We ran DFT (r2SCAN) on In2SnMoO8 [Cmmm, orthorhombic] (remark: has imaginary modes) and found that its high-frequency dielectric constant is 5.36, its refractive index is 2.32, its birefringence Δn is 0.340, its optical reflectivity at photon energies below Eg is 0.157, its high-frequency polarizability α∞ is 20.9 Å³ per formula unit and its highest infrared-active longitudinal optical mode frequency is 799 1/cm.
We ran hybrid DFT (HSE06) on Zn2NF [Pna21] and found that its high-frequency dielectric constant is 3.08, its refractive index is 1.76, its birefringence Δn is 0.049, its optical reflectivity at photon energies below Eg is 0.075 and its high-frequency polarizability α∞ is 6.33 Å³ per formula unit.
When AgMnF6 [P-1, triclinic] is calculated with hybrid DFT (HSE06), the high-frequency dielectric constant is 3.14, the refractive index is 1.77, the birefringence Δn is 0.209, the optical reflectivity at photon energies below Eg is 0.078 and the high-frequency polarizability α∞ is 10.1 Å³ per formula unit.
We ran hybrid DFT (HSE06) on GaAlSe3 [Cc, monoclinic] and found that its high-frequency dielectric constant is 6.10, its refractive index is 2.47, its birefringence Δn is 0.048, its optical reflectivity at photon energies below Eg is 0.179 and its high-frequency polarizability α∞ is 18.5 Å³ per formula unit.
We ran DFT (r2SCAN) on Zr(SO4)2 [Pnma] and found that its high-frequency dielectric constant is 3.28, its ε_ion is 7.86, its refractive index is 1.81, its birefringence Δn is 0.055, its optical reflectivity at photon energies below Eg is 0.083 and its high-frequency polarizability α∞ is 13.4 Å³ per formula unit.
When Zn3InAlSe6 [R3, rhombohedral] is calculated with r2SCAN and r2SCAN+rVV10, the high-frequency dielectric constant is 6.25, the ε_ion is 3.19, the refractive index is 2.50, the birefringence Δn is 0.032, the optical reflectivity at photon energies below Eg is 0.184 and the high-frequency polarizability α∞ is 40.6 Å³ per formula unit.
When AgNi2CoF8 [Cmmm, orthorhombic] is calculated with hybrid DFT (HSE06), the high-frequency dielectric constant is 4.48, the refractive index is 2.12, the birefringence Δn is 1.150, the optical reflectivity at photon energies below Eg is 0.128 and the high-frequency polarizability α∞ is 18.6 Å³ per formula unit.
We ran DFT (r2SCAN) on Ba2SrO3 [Fddd, orthorhombic] and found that its high-frequency dielectric constant is 3.79, its ε_ion is 33.9, its refractive index is 1.95, its birefringence Δn is 0.003, its optical reflectivity at photon energies below Eg is 0.103 and its high-frequency polarizability α∞ is 13.7 Å³ per formula unit.
We ran DFT (r2SCAN) on Ba2Zn3F10 [C2/m, monoclinic] (remark: has imaginary modes) and found that its high-frequency dielectric constant is 2.46, its refractive index is 1.57, its birefringence Δn is 0.012, its optical reflectivity at photon energies below Eg is 0.049, its high-frequency polarizability α∞ is 16.0 Å³ per formula unit and its highest infrared-active longitudinal optical mode frequency is 505 1/cm.
We ran hybrid DFT (HSE06) on Sr2BiGaS5 [Cmc21] and found that its high-frequency dielectric constant is 6.10, its refractive index is 2.47, its birefringence Δn is 0.216, its optical reflectivity at photon energies below Eg is 0.179 and its high-frequency polarizability α∞ is 32.7 Å³ per formula unit.
When monoclinic SiP2O7 [P21/c] is calculated with DFT (r2SCAN), the high-frequency dielectric constant is 2.58, the ε_ion is 3.41, the refractive index is 1.61, the birefringence Δn is 0.006, the optical reflectivity at photon energies below Eg is 0.054 and the high-frequency polarizability α∞ is 9.15 Å³ per formula unit.
We ran hybrid DFT (HSE06) on zinc oxysulfate (Zn3O(SO4)2) [P21/m, monoclinic] and found that its high-frequency dielectric constant is 2.69, its refractive index is 1.64, its birefringence Δn is 0.018, its optical reflectivity at photon energies below Eg is 0.059 and its high-frequency polarizability α∞ is 14.9 Å³ per formula unit.
We ran hybrid DFT (HSE06) on KLiBeF4 [P63, hexagonal] and found that its high-frequency dielectric constant is 1.76, its refractive index is 1.33, its birefringence Δn is 0.004, its optical reflectivity at photon energies below Eg is 0.020 and its high-frequency polarizability α∞ is 4.53 Å³ per formula unit.
We ran r2SCAN and r2SCAN+rVV10 on Ba4Ga4SnSe12 [P-421c] and found that its high-frequency dielectric constant is 6.00, its ε_ion is 5.38, its refractive index is 2.45, its birefringence Δn is 0.070, its optical reflectivity at photon energies below Eg is 0.177 and its high-frequency polarizability α∞ is 90.3 Å³ per formula unit.
When K2Co3V2O8(OH)2 [C2/m, monoclinic] is calculated with hybrid DFT (HSE06), the high-frequency dielectric constant is 3.50, the refractive index is 1.87, the birefringence Δn is 0.054, the optical reflectivity at photon energies below Eg is 0.092 and the high-frequency polarizability α∞ is 24.9 Å³ per formula unit.
When CsTe2O6 [R-3m, rhombohedral] is calculated with DFT (r2SCAN), the high-frequency dielectric constant is 6.00, the ε_ion is 16.1, the refractive index is 2.45, the birefringence Δn is 0.477, the optical reflectivity at photon energies below Eg is 0.176 and the high-frequency polarizability α∞ is 21.2 Å³ per formula unit.
We ran hybrid DFT (HSE06) on Sr2Bi2Se5 [P-3m1, trigonal] and found that its high-frequency dielectric constant is 8.84, its refractive index is 2.97, its birefringence Δn is 0.552, its optical reflectivity at photon energies below Eg is 0.247 and its high-frequency polarizability α∞ is 46.1 Å³ per formula unit.
When Zn4P6N12Se [I-43m] is calculated with hybrid DFT (HSE06), the high-frequency dielectric constant is 4.13, the refractive index is 2.03, the birefringence Δn is 0.000, the optical reflectivity at photon energies below Eg is 0.116 and the high-frequency polarizability α∞ is 33.9 Å³ per formula unit.
We ran DFT (r2SCAN) on Y3WO6(BO3) [P63, hexagonal] and found that its high-frequency dielectric constant is 4.09, its ε_ion is 11.1, its refractive index is 2.02, its birefringence Δn is 0.027, its optical reflectivity at photon energies below Eg is 0.114 and its high-frequency polarizability α∞ is 20.1 Å³ per formula unit.
When brownmillerite-type Ca2Cr2O5 is calculated with r2SCAN+U and HSE06, the high-frequency dielectric constant is 4.23, the ε_ion is 9.42, the refractive index is 2.06, the birefringence Δn is 0.220, the optical reflectivity at photon energies below Eg is 0.120 and the high-frequency polarizability α∞ is 13.6 Å³ per formula unit.
When RbBaPS4 [Pnma, orthorhombic] is calculated with r2SCAN and r2SCAN+rVV10, the high-frequency dielectric constant is 3.92, the ε_ion is 4.89, the refractive index is 1.98, the birefringence Δn is 0.058, the optical reflectivity at photon energies below Eg is 0.108 and the high-frequency polarizability α∞ is 22.7 Å³ per formula unit.
When AgZn2AlTe4 [I-42m, tetragonal] is calculated with r2SCAN and r2SCAN+rVV10, the high-frequency dielectric constant is 7.82, the ε_ion is 2.28, the refractive index is 2.80, the birefringence Δn is 0.005, the optical reflectivity at photon energies below Eg is 0.224 and the high-frequency polarizability α∞ is 38.7 Å³ per formula unit.
When orthorhombic Bi2MoO6 is calculated with hybrid DFT (HSE06), the high-frequency dielectric constant is 5.45, the refractive index is 2.33, the birefringence Δn is 0.090, the optical reflectivity at photon energies below Eg is 0.160 and the high-frequency polarizability α∞ is 17.9 Å³ per formula unit.
We ran hybrid DFT (HSE06) on Sr2Pb2YCu3O8 [Pmna] and found that its high-frequency dielectric constant is 5.39, its refractive index is 2.32, its birefringence Δn is 0.099, its optical reflectivity at photon energies below Eg is 0.158 and its high-frequency polarizability α∞ is 32.5 Å³ per formula unit.
When As2P [C2/m] is calculated with hybrid DFT (HSE06), the high-frequency dielectric constant is 9.44, the refractive index is 3.07, the birefringence Δn is 0.711, the optical reflectivity at photon energies below Eg is 0.259 and the high-frequency polarizability α∞ is 13.6 Å³ per formula unit.
When Cr3O8 [C2/m, monoclinic] is calculated with r2SCAN+U+rVV10 and HSE06, the high-frequency dielectric constant is 5.58, the ε_ion is 17.1, the refractive index is 2.36, the birefringence Δn is 0.590, the optical reflectivity at photon energies below Eg is 0.164 and the high-frequency polarizability α∞ is 19.7 Å³ per formula unit.
We ran r2SCAN and r2SCAN+rVV10 on thallium gallium telluride (TlGaTe2) [I4/mcm, tetragonal] and found that its high-frequency dielectric constant is 11.7, its ε_ion is 19.8, its refractive index is 3.42, its birefringence Δn is 0.160, its optical reflectivity at photon energies below Eg is 0.300 and its high-frequency polarizability α∞ is 22.8 Å³ per formula unit.
We ran hybrid DFT (HSE06) on Ca4RuO6 [R-3c, rhombohedral] and found that its high-frequency dielectric constant is 4.22, its refractive index is 2.05, its birefringence Δn is 0.051, its optical reflectivity at photon energies below Eg is 0.119 and its high-frequency polarizability α∞ is 17.3 Å³ per formula unit.
When Mg4MnSe5 [Cm, monoclinic] is calculated with hybrid DFT (HSE06), the high-frequency dielectric constant is 4.45, the refractive index is 2.11, the birefringence Δn is 0.010, the optical reflectivity at photon energies below Eg is 0.127 and the high-frequency polarizability α∞ is 32.9 Å³ per formula unit.
When Al2SiS [I-42d] is calculated with DFT (r2SCAN), the high-frequency dielectric constant is 8.70, the ε_ion is 3.13, the refractive index is 2.95, the birefringence Δn is 0.095, the optical reflectivity at photon energies below Eg is 0.244 and the high-frequency polarizability α∞ is 14.9 Å³ per formula unit.
When ν-DyBO3 [P-1] is calculated with DFT (r2SCAN), the high-frequency dielectric constant is 3.39, the ε_ion is 8.20, the refractive index is 1.84, the birefringence Δn is 0.118, the optical reflectivity at photon energies below Eg is 0.088 and the high-frequency polarizability α∞ is 5.85 Å³ per formula unit.
When Cs2ZnH4 [Pnma, orthorhombic] is calculated with hybrid DFT (HSE06), the high-frequency dielectric constant is 3.01, the refractive index is 1.73, the birefringence Δn is 0.003, the optical reflectivity at photon energies below Eg is 0.072 and the high-frequency polarizability α∞ is 14.3 Å³ per formula unit.